Computed values

With PET-OMat-S (machine-learned potential), we obtain for PdCuNi₂Co₂ (#156) (1 + 1 superlattice) a Hill shear modulus of 78.68 GPa, an isotropic Young's modulus in the Voigt–Reuss–Hill (VRH) scheme of 205.4 GPa, a c11 of 311.2 GPa, a c12 of 127.2 GPa, a c13 of 97.53 GPa and a c33 of 315.9 GPa.
With DFT (PBEsol), we obtain for ThNBr (#129) (remark: doubtful: it relaxed to a cell whose proportions differ from the given one's by over 8%) a bulk elastic modulus of 59 GPa.
With DFT (PBEsol), we obtain for In3GaAl2Sb3As3 (Pm) (2 + 2 superlattice) a mean interatomic distance between antimony and its 4 nearest neighbouring atoms of 2.730 Å and a mean interatomic distance between arsenic and its 4 nearest neighbouring atoms of 2.572 Å.
With DFT (PBE), we obtain for zinc-blende AlN (remark: doubtful) an orientationally averaged effective hole mass (harmonic average) of 0.652 m_e.
Calculations on MoReW₆ (#47) (2 + 2 superlattice) with optB86b-vdW (remark: doubtful: it includes the strain energy of another functional's geometry) yield a formation enthalpy of 0.11 eV atom⁻¹.
Calculations on Zr₄C₂SeS (#187) (1 + 1 superlattice) with rSCAN yield an electronic density of states near the Fermi level (within about 0.4 eV) of 0.237 states/eV per atom.
Calculations on HfWN2 (P-6m2) with DFT-LDA yield a theoretical E_gap of 0.00 eV.
Calculations on a 2D sheet of PbI₂ (two layers, parallel, I over I) with HSEsol yield a theoretical E_gap of 3.09 eV.
Calculations on Sn₂Ni₂Cu₃Ag (#25) with r2SCAN meta-GGA yield a length of lattice vector a of 4.011 Å, a lattice parameter b of 4.025 Å, a c lattice constant of 7.084 Å, a theoretical density of 9.487 g/cm^3, a mean distance to the closest neighbouring atom of 2.634 Å and a mean interatomic distance between tin and its 12 nearest neighbouring atoms of 2.733 Å.
Calculations on Hf₂HgZnO₆ (#148) (2 + 2 superlattice) with MACE-MPA-0 (machine-learned potential) yield a V/N of 12.7 Å³/atom.
Calculations on HfZrTi2N4 (P2/m) (2 + 2 superlattice) with r2SCAN meta-GGA yield a formation enthalpy of -1.95 eV atom⁻¹.
With PBE+D3(BJ), we obtain for a 2D sheet of PtS₂ (two layers, parallel, S over S) an interlayer binding energy of the bilayer of 0.268 J m-2.
Calculations on a sheet of CoTe2 (two layers, turned 180°, Te over Te) with rev-vdW-DF2 yield a workfunction of 5.04 eV.
With DFT (PBEsol), we obtain for H₂Cd₂O₂BrCl (#156) (1 + 1 superlattice) an orientationally averaged effective hole mass (harmonic average) of 0.841 m_e, a Hill shear modulus of 14.29 GPa, an isotropic Young's modulus in the Voigt–Reuss–Hill (VRH) scheme of 38.41 GPa and an ω_max(Γ) of the simulation cell of 3571 cm⁻¹.
Calculations on Hf3ZrSi2N2 (Pm) with DFT (PBEsol) yield an electronic density of states near the Fermi level (within about 0.4 eV) of 0.381 states/eV per atom.
With HSE06 hybrid DFT, we obtain for Ba6PNBi2 (P-6m2) (2 + 2 superlattice) a theoretical E_gap of 0.84 eV.